Simulation summary

Within r²SCAN+rVV10, monoclinic Tl2ZnS4 in P21/m, monoclinic is found to have a mean atomic volume of 24.0 Å^3/atom.
Within PBEsol, harmonic, TbMnN2 in P4/mmm is found to have a lowest Γ-point optical phonon frequency (PBEsol, negative if imaginary) of 174 cm^-1, a highest Γ-point phonon frequency without LO-TO splitting (PBEsol) of 640 cm^-1, a PBEsol frequency of the softest cell-doubling mode (negative values denote imaginary modes) of 42 cm^-1, a PBEsol minimum phonon frequency ω_min (negative if imaginary, otherwise set to 0) of 0 cm^-1, a maximum phonon frequency (PBEsol) of 815 cm^-1 and a centroid of the PBEsol phonon density of states of 341 cm^-1.